Calculations on wurtzite ZnS with Mg on 33.3% of the cation sites (stress-free, one quasi-random Zn32Mg16S48 cell, single domain) with r2SCAN (remark: not checked against measurements) yield a piezoelectric charge coefficient (d33) of 4.3 pm/V, a piezoelectric charge coefficient (d31) of -2.3 pm/V, a piezoelectric charge coefficient (d15) of -5.9 pm/V and a substrate-clamped piezoelectric response d33,f along c of 2.63 pm/V.